Simulation summary

When AlCl3 adsorbed on hydroxylated bixbyite In2O3(111), with 3.4 bridging OH per nm² (coverage 0.56 per nm², reacted: split into AlCl2 (on O) and Cl (on In), 1 Al-Cl bond opened) is calculated with RPBE-D3//r2SCAN+rVV10 (remark: not checked against measurements; counts from the monomer, though the vapour can be largely dimers; other products may be lower), the reactive adsorption energy relative to the gas-phase molecule (negative = exothermic) is -3.03 eV.
When InMe3 adsorbed on bare α-Al2O3(0001) (coverage 0.73 per nm², reacted: split into InCH3 (on O) and 2 × CH3 (on Al), 2 In-C bonds opened) is calculated with RPBE-D3//r2SCAN+rVV10 (remark: not checked against measurements; other products may be lower), the reactive adsorption energy relative to the gas-phase molecule (negative = exothermic) is -2.72 eV.
We ran vdW-DF2 on SiH$_{2}$Cl$_{2}$/NiSi(010), clean surface, Pnma setting (b shortest) (coverage 0.89 per nm², reacted: split into SiH2Cl (on Ni and Si) and Cl (on Si), 1 Si-Cl bond opened) (remark: not checked against measurements; the thin slab distorts; the surface is metastable, as it has a lower form; other products may be lower) and found that its reactive adsorption energy relative to the gas-phase molecule (negative = exothermic) is -1.08 eV.
We ran ωB97M-V//r2SCAN+rVV10 on AlMe3 adsorbed on bare monoclinic HfO2(001) (coverage 0.95 per nm², reacted: split into AlC2H6 (on Hf and O) and CH3 (on Hf), 1 Al-C bond opened) (remark: not checked against measurements; counts from the monomer, though the vapour can be largely dimers; the surface is metastable, as it has a lower form; other products may be lower) and found that its reactive adsorption energy relative to the gas-phase molecule (negative = exothermic) is -3.85 eV.